DFT results

| Crystal | Symmetry | Method | Formation energy [eV/atom] |
|---|---|---|---|
| Mg4Ta2O9 | P321 | DFT-PBEsol | -2.80 |
| Sn3Se2Te | P-3m1 | optB88-vdW | -0.47 |